Simulation summary

r²SCAN+rVV10 gives a single Co adatom on Al(111) with Si in a quarter of its top layer (remark: the added element's arrangement is assumed) an adatom–Al bond length (shortest) at the lowest-barrier diffusion transition state of 2.39 angstrom, an adatom z coordinate at the saddle point of the easiest hop, with the clean surface's topmost atom at z = 0 of 1.70 angstrom and an abs(μ_spin) on the adatom (Hirshfeld, easiest-hop saddle) of 1.89 μB.
PBEsol ΔSCF on r²SCAN+rVV10 geometries gives a C atom (in C2H3O2; bonded to 2 O and C) of reacted acetic acid (split into C2H3O2 (on Zr) and H (on O)) on hydroxylated monoclinic ZrO2(001), with 7.5 bridging OH per nm² (coverage 0.93 per nm²) (remark: not checked against measurements; other products may be lower; less sure, as electrons probably drifted into a level that the hole pulls down) a C 1s core-level shift (CLS) from the line of C with bonds to 2 O and to C in gas-phase AcOH of -1.83 eV.
r²SCAN+rVV10//rev-vdW-DF2 gives the reaction Al(CH3)2(Cp)* → Al(CH3)(Cp)* + CH3* on Al-terminated NiAl(100) (remark: this method puts whole depositions too far uphill; an adsorbate's ring lies on the surface, and has nearly left its metal) a reaction energy with each species adsorbed separately of -0.21 eV.
r²SCAN on HSE06 geometries predicts that an Au-on-Si substitution (Au_Si) in zinc-blende Si0.5Ge0.5 (an ordered alloy, charge 0, spin 1/2, about Cs symmetry, nucleus: Ge with 3 Si at 2.35 to 2.39 Å and 1 Au at 2.43 Å, 4.06 Å from the atom with the most spin) (remark: not the lowest state that a search found; the ground state is unsure; sensitive to the k-mesh; rough, as it's sensitive to the k-mesh; the isotropic part lacks core polarization) has a ⁷³Ge isotropic HF parameter a of -8.79 MHz and an anisotropic ⁷³Ge hyperfine coupling constant b (A∥ = a + 2b) of -2.96 MHz.
ωB97M-V/SMD//B3LYP-D4 predicts that the intermediate in the aqueous cleavage of the Si-H bond of Si(OH)3-H by HF with H3O⁺ (3 further explicit waters, etchant at 1 mol/L, its parts already together, associative path; at this point: adduct) has a Wiberg bond index of the Si–H bond to the leaving group of 0.82, an IAO charge on the central Si atom of 1.69 e, an IAO partial charge of the leaving hydrogen atom of -0.25 e and a Wiberg bond index of the newly formed Si–F bond of 0.47.
r²SCAN predicts that an O atom (bonded to 2 In, 1 Ga and 1 Zn at 1.85 to 2.36 Å) in amorphous phase of In-Ga-Zn-O with 2:3:1 cation stoichiometry (pristine structure from quench run 3) (remark: such values missed their lab check; a learned potential made the glass) has a ¹⁷O quadrupolar coupling constant C_Q of 4.04 MHz and a quadrupolar asymmetry of 0.78.
HSE predicts that a Sc-on-Si substitution (Sc_Si) in HfSiO4 (I4_1/amd, tetragonal) (remark: this charge state isn't settled) has a nearest-neighbour Sc–O distance, charge state +3 of 1.88 angstrom, a displacement of Sc from the lattice site in charge state +3 of 1.70 angstrom, a nearest-neighbour Sc–O distance, charge state +2 of 1.88 angstrom, a displacement of Sc from the lattice site in charge state +2 of 1.40 angstrom, a nearest-neighbour Sc–O distance, charge state -1 of 1.88 angstrom and a displacement of Sc from the lattice site in charge state -1 of 0.00 angstrom.
r²SCAN+rVV10//rev-vdW-DF2 gives PtI/Pt(111) (remark: the same calculation in rev-vdW-DF2 missed its lab check) a ΔEf (vs. Pt(s), HI(g), H2(g)) of -1.03 eV.